Computed values

Q: What does r²SCAN+rVV10 give for scandium-doped wurtzite AlN (8.33% of cation sites) (film orientation (0001), +1% biaxial strain, Al₄₄Sc₄N₄₈ simulation cell, one quasi-random structure) (remark: this method missed its lab check)?
A: The k_t² is 12.5 %.

Q: What does r²SCAN-D4//ωB97X-D3(BJ) give for the gas-phase ion-pair formation e⁻ + WO(OMe)2 → W(OMe)2⁺ + O⁻ + e⁻ (remark: not checked against measurements)?
A: The 0 K thermochemical threshold energy is 12.44 eV.

Q: What does optB88-vdW//rev-vdW-DF2 give for the reaction CHC* → C2* + H* on Co/Si-terminated CoSi(100) precovered with 13.7 Si per nm² (1.17 nm² cell) (remark: the same calculation in rev-vdW-DF2 missed its lab check on clean surfaces' barriers)?
A: The activation barrier relative to the adsorbed reactant is 1.93 eV and the ΔΔE_TS (covered − clean, each vs. gas phase) is 0.73 eV.

Q: What does r²SCAN+rVV10 give for the band of the antisymmetric C-H stretch of CH3 bonded to Si (6 modes per cell) at the reacting site after the step SiMe3(NMe2) → SiMe3* + NMe2* on bare Si(100), with buckled dimers (p(2×2)) (1.2 nm² cell) (remark: the product may have lower forms)?
A: The mean harmonic wavenumber weighted by IR intensity is 3087 cm-1, the band position with Morse anharmonic correction is 2957 cm-1 and the harmonic vibrational frequency upon H-to-D isotopic substitution is 2283 cm-1.